Computed values

We ran PBE0-D3(BJ)//ωB97X-D3(BJ) on the gas-phase dissociative ionization e⁻ + GeMe2F → GeMe2⁺ + F + 2 e⁻ (remark: not checked against measurements) and found that its thermodynamic energy threshold E_thr at 0 K is 12.08 eV.
When the elementary step Mo(CO)6* + O* → Mo(CO)5* + CO2* on Mo(321) is calculated with rev-vdW-DF2 (remark: this method missed its lab check; a lower path, on which other bonds change too, may exist), the barrier height from the separately adsorbed reactants is 2.25 eV.
We ran LC-ωPBE-D3(BJ)/SMD//B3LYP-D4 on Ge-Si bond oxidation in an aqueous medium with H2O2 as the oxidizing agent (SiGe represented by a GeH(SiH3)(OH)-SiH3 cluster) (with 3 extra water molecules treated explicitly, 1 mol L⁻¹ etchant, oxidation via a multistep mechanism) (remark: this method missed its lab check) and found that its ΔG of the reactant complex vs. separated reactants (25 °C) is 19.3 kJ mol⁻¹, its ΔG‡(TS1) relative to separated reactants (Si–O formation + 2 H transfers, 25 °C) is 83.9 kJ mol⁻¹, its ΔG(IM1) vs. separated reactants (bond intact, 25 °C) is 78.7 kJ mol⁻¹, its G_rel(TS2) at 25 °C (Ge–Si bond rupture, isolated reactants = 0) is 108.2 kJ mol⁻¹, its free energy of INT2 (bond broken, no replacement group bound) with respect to the isolated reactants at 25 °C is 76.7 kJ mol⁻¹ and its Gibbs energy of the third transition state relative to the separated reactants (Ge-O forms and O-O breaks, 25 °C) is 122.4 kJ/mol.
When the reaction O-H* + HfCl4 → O-HfCl3* + HCl at a full inhibitor layer of trimethoxy(propyl)silane (bound by Si(nPr)(OMe)3 + H* → SiC5H13O2* + CH4O; 2.0 per nm²), less one molecule per cell, on amorphous TiO2 surface bearing 4.1 OH groups per nm² (cell footprint 1.46 nm², gas pressure set to 10 Pa) is calculated with transition-state theory on r²SCAN+rVV10 (remark: not checked against measurements; one patch of a glass that a learned potential made; with estimated vibrations), the Arrhenius activation energy for product desorption into the gas phase at 250 °C is 0.55 eV, the log10 A (s⁻¹) for desorption of the gaseous product at 250 °C is 15.8 and the 250 °C desorption rate constant of the gaseous product, as log10(k/s⁻¹) is 10.5.
We ran DFT-r2SCAN on ZrGa2 (space group Cmmm) (r2SCAN structure, axes a < c < b) and found that its Sharvin conductance per unit area through the (111) plane is 0.420 ×10¹⁵ S/m².
We ran RPBE//r²SCAN+rVV10 on the reaction GeH2* → Ge* + H2(g) (elimination from an adsorbed fragment; the group's H leaves with one of its own H atoms) bridging neighbouring atoms of two dimers in one row (Si and Si) on hydrogen-passivated (2×1) reconstruction of the silicon (001) surface, outside the reaction site (2.36 nm² surface cell) (remark: not checked against measurements) and found that its reaction energy with products at infinite separation is 0.41 eV, its energy change of reaction up to the adsorbed products is 0.42 eV and its desorption energy of the gas-phase product is -0.01 eV.
We ran PBEsol on HSE06 geometries on a Ge–Ge defect pair (Ge_Si–Ge_Si) in α-quartz SiO2 (charge -1, spin 1/2, about C1 symmetry, nucleus: Ge with 4 O at 1.79 to 1.92 Å, part of the defect and with the most spin) (remark: this charge is never the stable one) and found that its atomic spin population (Voronoi partitioning) is 0.366 electrons.
We ran LC-ωPBE-D3(BJ)/SMD//B3LYP-D4 on the reaction of the OH⁻ anion with SiH2F–GeH3 (model compound for SiGe) that cleaves the Si–Ge linkage in water (plus 3 explicit H2O, etchant conc. 1 M, proceeding associatively) (remark: this method missed its lab check; the change with temperature is unreliable; rough, as its top isn't a saddle; ωB97M-V's barriers for Ge and SiGe are far above those from measured etch rates) and found that its lg(k/s⁻¹) per bond from Eyring theory at 80 °C and c(etchant) = 1 mol/L is 6.2.
When Ge on Si's site next to interstitial H in 4H-SiC (space group P63mc) (4H polytype, charge 0, spin 1/2, on the quasi-cubic site of Si, about Cs symmetry, nucleus: Ge with 4 C at 1.95 to 1.96 Å, part of the defect, 2.5 Å from the atom with the most spin) is calculated with PBEsol on HSE06 geometries (remark: this charge is never the stable one), the ⁷³Ge quadrupolar coupling constant is -1.90 MHz and the atomic spin population (Voronoi partitioning) is 0.004 electrons.
When the gas-phase reaction ZnI2 → Zn + I2 is calculated with ωB97M-V//PBE0-D3(BJ) (remark: not checked against measurements), the molar reaction enthalpy at 298 K is 268.7 kJ mol⁻¹.
We ran B2GP-PLYP-D3(BJ)//ωB97X-D3(BJ) on the gas-phase dissociative ionization e⁻ + RuCpEt(CO)2 → RuCpEt(CO) + CO⁺ + 2 e⁻ (remark: not checked against measurements) and found that its thermodynamic energy threshold E_thr at 0 K is 15.70 eV.
When H2 adsorbed on θ-TaN(0001), with a full layer of NH in the places of the next N (cell footprint 0.89 nm², gas pressure set to 10 Pa) is calculated with transition-state theory on r²SCAN+rVV10 (remark: not checked against measurements), the log10(θ) at adsorption-desorption equilibrium for the intact molecule, 250 °C, reactions ignored is -7.8.
When NaTl-type LiZn (space group Fd-3m) ((110) top surface, current in that plane and perpendicular to [1-10], single crystal with fully diffuse surfaces) is calculated with r²SCAN + a Boltzmann size-effect model (remark: not checked against measurements; its bulk resistivity comes from a calculation that missed its lab check), the line resistivity at 295 K (5 nm CD, aspect ratio 1) is 23.8 micro-ohm cm, the line resistivity at 295 K (10 nm CD, aspect ratio 1) is 15.5 micro-ohm cm and the line resistivity at 295 K (20 nm CD, aspect ratio 1) is 11.2 micro-ohm cm.
We ran LC-ωPBE-D3(BJ)/SMD//B3LYP-D4 on Si–C bond cleavage in the SiC or SiCO cluster model Si(OH)3-CH2SiH3 by HF in aqueous solution (1 further explicit water, etchant at 1 mol/L, dissociative path) (remark: this method missed its lab check) and found that its Gibbs free energy barrier at 25 °C (largest rise from the reactants or any preceding minimum) is 164.7 kJ mol⁻¹ and its lg(k/s⁻¹) per bond from Eyring theory at 25 °C and c(etchant) = 1 mol/L is -16.1.
When gaseous IrOCl2⁻ (triplet, anion of: dichlorooxoiridium) is calculated with r²SCAN-D4//ωB97X-D3(BJ) (remark: the singlet is spin-contaminated, so the true gap is probably about twice this), the E(singlet) − E(triplet) is 0.23 eV.
When a Zn atom (neighbours O at 1.90, 1.94 and 2.07 Å; nearest metal Zn at 2.76 Å; 1.7 Å from the defect) at an O vacancy (charge +1; the missing O was bonded to 1 In and 3 Zn; nearest metals Zn at 1.7 Å, Zn at 1.7 Å, Zn at 1.9 Å, In at 2.4 Å and Ga at 3.6 Å) in non-crystalline In–Ga–Zn oxide with [In]:[Ga]:[Zn] = 1:1:4 is calculated with LAK on r²SCAN geometries (remark: not checked against measurements; a learned potential made the glass; the isotropic part lacks core polarization; this form is never the stable one in HSE06), the contact hyperfine coupling to the Zn-67 nucleus is 49.4 MHz, the principal value of A(⁶⁷Zn) with the smallest magnitude is 38.8 MHz, the intermediate-magnitude principal component of the zinc-67 hyperfine interaction is 46.0 MHz and the largest-magnitude principal value of the ⁶⁷Zn hyperfine tensor is 63.2 MHz.
We ran ωB97M-V//ωB97X-D3(BJ) on the gas-phase dissociative ionization e⁻ + La(OMe)3 → La(OMe)2 + OCH3⁺ (rearranged) + 2 e⁻ (remark: not checked against measurements) and found that its thermodynamic energy threshold E_thr at 0 K is 11.84 eV.
We ran DFT-r2SCAN on an In atom (bonded to 5 O at 2.01 to 2.21 Å) in low-density amorphous InGaZnO4 (5.53 g/cm³) (quenched sample no. 7, free of defects) (remark: such values missed their lab check, which had only other elements; a learned potential made the glass) and found that its nuclear quadrupole interaction constant C_Q(¹¹⁵In) is 97 MHz and its electric field gradient asymmetry parameter is 0.57.
We ran PBE0-D3(BJ) on r²SCAN+rVV10 geometries on one N2 molecule in porous OSG (SiCOH) with CH3/Si = 2/3 (Si27C18O45H54 cell) (at one supercell's bottleneck, with a closest N–H contact of 2.96 Å and its centre 2.98 Å from the nearest atom of the empty host) (remark: not checked against measurements; the glass is a bond-switching model; what the saddle joins is unconfirmed; a lower path may be missing; the top is approximate, as no saddle converged) and found that its activation energy of permeability (peak of the lowest-barrier path across the glass, gas-phase reference) is -0.12 eV and its diffusion energy barrier ΔE_diff (top of the easiest pathway through the glass, with the lowest-energy site as zero) is 0.08 eV.
When one Ru atom on free-standing monolayer 1T-PtS2 with one S vacancy in the upper face (at the transition state for passing through) is calculated with r²SCAN+rVV10, the z (mid-plane of the sheet = 0) is 0.42 Å, the electrons lost by Ru according to Bader charge analysis is 0.57 e, the Hirshfeld atomic spin moment, Ru is 0.00 μ_B, the total magnetization is 0 μ_B, the nearest-neighbour Ru–S distance is 2.26 Å and the nearest-neighbour Ru–Pt distance is 2.61 Å.
When gaseous 1-C6H12 (name: 1-hexene) is calculated with PBE0-D3(BJ)//ωB97X-D3(BJ), the vertical ionization energy is 9.36 eV and the adiabatic ionization energy is 8.98 eV.
When Cl-atom loss on electron ionization of gaseous SiCl2(OH) (products: SiCl(OH)⁺ + Cl + 2 e⁻) is calculated with CCSD(T)//ωB97X-D3(BJ) (remark: not checked against measurements), the thermodynamic energy threshold E_thr at 0 K is 12.09 eV.
When the isolated neutral Ti–As diatomic system (pair energy minus the sum of the isolated-atom energies, lowest state found) is calculated with scalar-relativistic ωB97M-V (remark: not checked against measurements), the pair potential V(r) at r = 2 Å is -1.128 eV.
We ran rev-vdW-DF2 on the reaction CH3N* → CH2N* + H* on Ru(10-11) (remark: not checked against measurements) and found that its surface reaction energy ΔE, each adsorbate in its own cell is 0.01 eV.